Simulation summary

compound, symmetry, system, functional, remark, energy of the cheapest swap of two unlike atoms [eV]
CsTiTaO5, Pnma, elements: metals, r2SCAN, -, 0.26
CsDyTe4, P4/nbm, elements: metals, r²SCAN+rVV10, another defect is cheaper, 3.07
NaAc3CdO6, R-3c, -, r2SCAN, -, -0.09
CaAl2As2, P6_3/mmc, elements: metals, r²SCAN+rVV10, -, 3.78
Nb2Be17, R-3m, elements: metals, r2SCAN, -, 2.91
Mg5TeSe3S, P1, -, r2SCAN, another defect is cheaper, 6.93
PrAl2Si2, P-3m1, elements: metals, r2SCAN, -, 1.41
LuNi, Pnma, elements: metals, r2SCAN, another defect is cheaper, 4.23
ErIr2Al3, P6/mmm, elements: metals, r2SCAN, -, 1.34
Mn5B2As, I4/mcm, elements: metals, r2SCAN, -, 2.22
RaHfS3, Pnma, -, r²SCAN+rVV10, -, 4.14
ZnHfN2, P3m1, elements: metals, r2SCAN, -, 1.21
Co2TiGe, Fm-3m, elements: metals, r2SCAN, -, 2.73
CsCeZnSe2S, Cmcm, elements: metals, r2SCAN, -, 1.92
CsTaWO6, P4122, elements: metals, r2SCAN, -, -0.03
Co5SiB2, I4/mcm, -, r2SCAN, -, 1.75
rhodonite (MnSiO3), P-1, -, r²SCAN+U, -, 1.22
Fe5Al4O2N3, P-4m2, elements: metals, r2SCAN, -, 2.31
NaTaTe2, P21/m, -, r²SCAN+rVV10, -, 3.43
Fe5SiB2, I4/mcm, -, r2SCAN, -, 1.48
Sr2Cd2As3, C2/m, elements: metals, r²SCAN+rVV10, -, 2.29
PaNi5, P6/mmm, elements: metals, r2SCAN, another defect is cheaper, 4.17
Ni3Sn-type lanthanum trialuminide, -, elements: metals, r2SCAN, -, 3.78
Ag2CdSnSe3S, Cm, -, r²SCAN+rVV10, -, 0.16